DFT (r2SCAN) run on NbSi3C2Ge2 (P3m1, trigonal) finished: density of states within about 0.2 eV of the Fermi level = 0.306 states/eV per atom
DFT (PBE) run on Ni4AgCuSn2 (P4/mmm), -3% biaxial strain in the (100) plane finished: density of states within about 0.2 eV of the Fermi level = 0.561 states/eV per atom, energy relative to the unstrained cell = 20.13 meV/atom, mean in-plane stress, positive in tension = -8.132 GPa
DFT (PBEsol) run on Ag2Cu2Al (R3m, rhombohedral), +1.6% (0001) biaxial strain finished: volume = 14.7 Å³ per atom
DFT (r2SCAN) run on InBBi2 (R3m, rhombohedral) finished: volume = 27.4 Å³ per atom
DFT (PBE) run on YScPb (I4/mmm, tetragonal), -1.5% (001) biaxial strain finished: lattice constant a = 4.426 Å, lattice constant c = 16.47 Å, density = 7.022 g/cm³, mean distance to the nearest neighbour = 3.137 Å, shortest distance from Y to its first shell of neighbours = 3.200 Å, longest distance from Y to its first shell of neighbours = 3.613 Å
PBE+D3(BJ) run on Mo3ReS8 (Imm2), -1% biaxial strain in the (001) plane finished: volume = 16.9 Å³ per atom
PBE+U run on ScMnAl2O6 (Pc) finished: volume = 10.1 Å³ per atom
PET-OMAD-S (machine-learned potential) run on BaMgTe4 (P2_1/c, monoclinic) finished: shear modulus (Hill average) = 9.96 GPa, Young's modulus (Hill average) = 27.02 GPa
DFT (PBE) run on ZrGa2-type TiAl2, -2.4% axial strain in the [100] direction finished: longest distance from Ti to its first shell of neighbours = 2.983 Å, mean transverse strain = 0.643 %
SevenNet-l3i5 (machine-learned potential) run on PdCo2 (P63/mmc) finished: volume = 13.1 Å³ per atom
PBE+D3(BJ) run on SnSb2O6 (R3, rhombohedral), +1% axial strain in the [11-20] direction (remark: doubtful) finished: hole mass (harmonic mean over directions) = 2.395 m_e
DFT (LDA) run on CrSe2 (P-3m1, trigonal), +1.5% (0001) biaxial strain finished: volume = 19.0 Å³ per atom
PBE+U run on MnNiAs2O6 (C2/c, monoclinic) finished: lattice constant a = 9.659 Å, lattice constant b = 5.642 Å, lattice constant c = 9.358 Å, β of the conventional cell = 107.2 °
DFT (PBE) run on Pb3Ti2SnO9 (Pm), +0.8% uniaxial strain along [010] finished: longest distance from Pb to its first shell of neighbours = 2.956 Å, mean transverse strain = -0.402 %
GW (G₀W₀@PBE) run on w-BN (P63mc) finished: calculated band gap = 6.73 eV; vs lab value: BN (hexagonal, P63/mmc): band gap 6.4 eV (approximate)
DFT (PBEsol) run on CuSbSe2 (P3m1, trigonal) finished: density of states within about 0.2 eV of the Fermi level = 0.492 states/eV per atom, mean Fermi velocity = 3.998 10⁵ m/s